Computed values

Compound & Symmetry & Case & Functional & Perpendicular strain ε_⊥ along the (0001) normal [%] \\
\hline
ordered In1.5Ga0.5O3 & No. 146 & +3% (0001) biaxial strain & GGA-PBE & -2.596 \\
ordered HfS0.5Se1.5 & No. 156 & -2% (0001) biaxial strain & PBE+D3(BJ) & 0.783 \\
Li2IrReO6 & R3 & -2% biaxial strain in the (0001) plane & GGA-PBEsol & 2.219 \\
ordered In0.4Al0.6N & No. 166 & +1.2% (0001) biaxial strain & GGA-PBE & -0.389 \\
Y2Ni2BiSb & R3m & -3% biaxial strain in the (0001) plane & GGA-PBEsol & 2.602 \\
Cd2SnGeO6 & No. 146 & +2.4% (0001) biaxial strain & GGA-PBE & -2.065 \\
Ge2Ga2Te5 & No. 164 & +1% (0001) biaxial strain & rev-vdW-DF2 & -1.281 \\
CdCl2-type NiCl2 & R-3m & +2% biaxial strain in the (0001) plane & r2SCAN+rVV10 & -1.312 \\